Li3TaSe4 [P-43m] | rSCAN (remark: doubtful: it includes the strain energy of another functional's geometry) | energy of formation -1.19 eV per atom
SiSbH [P3m1] | rev-vdW-DF2 | lowest optical phonon at the zone centre (negative if imaginary) 311.9 cm⁻¹
LiIrS2 [P-3m1] | DFT-PBEsol (remark: doubtful) | mean electron mass 0.42 electron masses
Hf4O [Pm-3m] | DFT-r2SCAN | density of states within about 0.2 eV of the Fermi level 0.645 states/eV per atom | Drude plasma energy (mean over directions) 4.576 eV | resistivity times mean free path, ρλ (mean over directions) 11.94 10⁻¹⁶ Ω m²
YNbO4 [Cmcm] | MACE-MPA-0 (machine-learned potential) | lowest optical phonon at the zone centre (negative if imaginary) 80.82 cm⁻¹
Hf3Te2 [I4/mmm] | rVV10 | volume 25.6 Å³ per atom
ScCuAl2 [P4/mmm] | LDA+SOC | density of states within about 0.2 eV of the Fermi level 0.539 states/eV per atom
Y10CuAu [I4/mmm] | DFT-PBEsol | density of states within about 0.4 eV of the Fermi level 1.409 states/eV per atom | shear modulus (Hill average) 24.35 GPa | Young's modulus (Hill average) 62.60 GPa | elastic constant C11 74.08 GPa | elastic constant C12 37.73 GPa | elastic constant C13 38.97 GPa